Cl at the Σ5 (001) twist grain boundary in fcc Ir, substituted for Ir where the boundary is most open, one solute atom per 0.74 nm² of grain boundary
functional: r2SCAN
remark: this method missed its lab check
E_seg vs. substitutional solute in bulk Ir (E_seg < 0: segregation favored): -1.60 eV